{"compound": "the reaction CH3NCH2* → CH3NCH* + H* on Hf/N-terminated HfN(100)", "method": "optB88-vdW//rev-vdW-DF2", "remark": "the same calculation in rev-vdW-DF2 missed its lab check; the program warned about an electronic state", "activation barrier from the adsorbed reactant [eV]": 0.72, "energy of the transition state relative to the gas-phase reactant [eV]": -1.43}
{"compound": "the reaction C2H5* → C2H4* + H* on Si-terminated IrSi(011) (axes b < a < c)", "method": "optB88-vdW//rev-vdW-DF2", "remark": "the same calculation in rev-vdW-DF2 missed its lab check", "activation barrier from the adsorbed reactant [eV]": 1.36}
{"compound": "dissociation of adsorbed CH₃CH₂CH₃ into adsorbed CH₃CH₂CH₂ and H on Ru(10-11)", "method": "r²SCAN+rVV10//rev-vdW-DF2", "remark": "the same calculation in rev-vdW-DF2 missed its lab check", "activation barrier from the adsorbed reactant [eV]": 0.51, "energy of the transition state relative to the gas-phase reactant [eV]": -0.10}
{"compound": "reaction CHC* → CH* + C* on Si-terminated HfSi(210) (axes b < c < a)", "method": "r²SCAN+rVV10//rev-vdW-DF2", "remark": "the same calculation in rev-vdW-DF2 missed its lab check; the surface itself rearranges", "activation barrier from the adsorbed reactant [eV]": 1.78}
{"compound": "breakdown of CCHCH₂CHCCCH₂CO already adsorbed on iridium (111) into CH₂CCCHCH₂CHC* and CO*", "method": "r²SCAN+rVV10//rev-vdW-DF2", "remark": "the same calculation in rev-vdW-DF2 missed its lab check", "activation barrier from the adsorbed reactant [eV]": 0.86}
{"compound": "SiH₃F* → SiH₃* + F* on the Si-terminated Mo₅Si₃(110) surface", "method": "RPBE//rev-vdW-DF2", "remark": "it probably has a faster way to split", "activation barrier from the adsorbed reactant [eV]": 1.37, "energy of the transition state relative to the gas-phase reactant [eV]": 0.74}
{"compound": "MoNBr(ad) → MoBr(ad) + N(ad) on β-Mo₂N(001) (Mo/N-terminated)", "method": "RPBE//rev-vdW-DF2", "remark": "the surface itself rearranges", "activation barrier from the adsorbed reactant [eV]": 0.82}
{"compound": "the reaction CuO(hfac)* → CuO* + hfac* on Cu(111)", "system": "hfac: hexafluoroacetylacetonate", "method": "r²SCAN+rVV10//rev-vdW-DF2", "remark": "the same calculation in rev-vdW-DF2 missed its lab check", "activation barrier from the adsorbed reactant [eV]": 0.94}